{"formula": "clean ruthenium (0001) surface", "case": "tetrakis(dimethylamido)hafnium adsorbed on a full inhibitor layer of phenol (bound by phenol → C6H5O* + ½ H2; 2.5 per nm²), less one molecule per cell,, 1.57 nm² cell", "xc": "r²SCAN+rVV10", "remark": "not checked against measurements", "molecular ΔE_ads (negative for binding) [eV]": -1.14}
{"formula": "bare Cu(111)", "case": "dimethylbis(methylcyclopentadienyl)hafnium adsorbed on a full inhibitor layer of aniline (bound by aniline → C6H6N* + ½ H2; 5.4 per nm²), 1.48 nm² cell", "xc": "r²SCAN+rVV10", "remark": "not checked against measurements", "molecular ΔE_ads (negative for binding) [eV]": -0.52}
{"formula": "TiN(111), with a full layer of O in the places of the next N, and H on one O in three, carrying the product of O-H* + Ru(acac)2(CO)2 → O-Ru(acac)(CO)2* + Hacac", "case": "H2 adsorbed, 1.62 nm² cell", "xc": "optB88-vdW//r²SCAN+rVV10", "remark": "not checked against measurements; the precursor's own reaction is doubtful", "molecular ΔE_ads (negative for binding) [eV]": -0.06}
{"formula": "amorphous HfO2 with 6.7×10¹⁴ OH/cm²", "case": "Hf(NO3)4 adsorbed on a full inhibitor layer of butanethiol (bound by BuSH + OH* → C4H9S* + H2O; 3.3 per nm²), 1.19 nm² cell", "xc": "rev-vdW-DF2//r²SCAN+rVV10", "remark": "not checked against measurements; includes a rearrangement of the surface; one patch of a glass that a learned potential made", "molecular ΔE_ads (negative for binding) [eV]": -0.95}
{"formula": "clean tungsten (110) surface", "case": "MoCl5 adsorbed on a full inhibitor layer of pinacolborane (bound by HBpin → BC6H12O2* + ½ H2; 2.7 per nm²), less one molecule per cell,, 1.48 nm² cell", "xc": "optB88-vdW//r²SCAN+rVV10", "remark": "not checked against measurements", "molecular ΔE_ads (negative for binding) [eV]": -6.12}
{"formula": "amorphous SiO2 with 4.1 OH per nm²", "case": "bis(ethylcyclopentadienyl)ruthenium adsorbed on a full inhibitor layer of phenylphosphonic acid (bound by PhPO3H2 + OH* → PC6H6O3* + H2O; 3.4 per nm²), less one molecule per cell,, 1.45 nm² cell", "xc": "HSE06-D3(BJ)//r²SCAN+rVV10", "remark": "not checked against measurements; one patch of a glass that a learned potential made; the slab has a lower form", "molecular ΔE_ads (negative for binding) [eV]": -0.93}
{"formula": "clean cobalt (0001) surface", "case": "bis(ethylcyclopentadienyl)ruthenium adsorbed on a full inhibitor layer of acetic acid (bound by AcOH → C2H3O2* + ½ H2; 6.8 per nm²), less one molecule per cell,, 1.47 nm² cell", "xc": "rev-vdW-DF2//r²SCAN+rVV10", "remark": "not checked against measurements", "molecular ΔE_ads (negative for binding) [eV]": -0.60}